DFT results

- Pb₂TiVO₆ (space group P4/mmm): WC density of electronic states g(E) within roughly 0.2 eV on either side of the Fermi level 0.300 states/eV per atom
- Ba₂TiSnO₆ (space group P4/mmm), (001) in-plane biaxial strain of +2%: AM05 cell volume per atom 14 Å³/atom
- Na₂MgF₄ (space group I4/mmm): PBE+D3(BJ) incompressibility 58 GPa
- Sn₂PtS₅Se (space group Cm), (100) in-plane biaxial strain of +1%: PBE theoretical band gap Eg 0.8 eV